* ordered Rb₀.₅K₀.₅ZnSb (space group P3̄m1, #164): DFT (LDA) electron band mass 0.06 m0
* NbGaF₆ (space group Fm3̄m, #225): N12 (remark: doubtful) electron band mass 8.70 m0
* SnCdGe₂O₆ (space group R3, #146): vdW-DF3-opt2 (remark: doubtful: it relaxed to a cell whose proportions differ from the given one's by over 8%) electron band mass 0.84 m0
* TaRbOI₂Br₂ (space group C2, #5): rSCAN (remark: doubtful) electron band mass 1.23 m0
* Zn₃Cd₃MgTe₇ (space group R3m, #160): DFT-PBEsol electron band mass 0.08 m0
* Li2H4O2BrI (space group Pmm2): r²SCAN+D3(BJ) electron band mass 0.38 m0
* Be4CdZn3S8 (space group P3m1): DFT-PBEsol electron band mass 0.37 m0
* LiLaTe2 (space group P3m1): DFT-PBEsol electron band mass 0.76 m0
* Pb2SBr2 (space group R-3m): DFT (LDA) electron band mass 0.28 m0
* Ga2AlAsS3 (space group Cm): MS2 electron band mass 0.19 m0
* Pb₃Sr₂BaSe₅S (space group P1, #1): DFT-r2SCAN electron band mass 0.26 m0
* PbIrNb (space group F4̄3m, #216): mBJ electron band mass 0.25 m0
* TaKF₆ (space group R3̄m, #166): DFT-PBEsol electron band mass 6.09 m0
* Pb2Sn2Se2STe (space group Cm): DFT-r2SCAN (remark: doubtful) electron band mass 0.19 m0
* ZnYNS (space group R3̄m, #166): HLE17 electron band mass 0.31 m0
* Ge2NiF6 (space group P-3): rVV10 electron band mass 2.29 m0